According to r2SCAN meta-GGA, tetragonal TcNiSi2 (P4/mmm) has a ρ of 7.34 g/cm³, an energy relative to competing phases of 89 meV/atom, a cohesive energy of the solid of 5.52 eV atom⁻¹ and a DOS at E_F of 0.35 per eV per atom.

According to r2SCAN meta-GGA, ScBeCH (P63mc) has a ρ of 3.12 g/cm³, an energy relative to competing phases of 35 meV/atom, a cohesive energy of the solid of 4.98 eV atom⁻¹ and a DOS at E_F of 0.04 per eV per atom.

According to r2SCAN+rVV10, trigonal Fe2NbN2 (P-3) has a ρ of 6.78 g/cm³, an energy relative to competing phases of 315 meV/atom, a cohesive energy of the solid of 5.59 eV atom⁻¹ and a DOS at E_F of 0.36 per eV per atom.

According to r2SCAN meta-GGA, Ga2RuO5 (C2/c) has a ρ of 6.68 g/cm³, an energy relative to competing phases of 36 meV/atom, a cohesive energy of the solid of 4.99 eV atom⁻¹ and a DOS at E_F of 0.16 per eV per atom.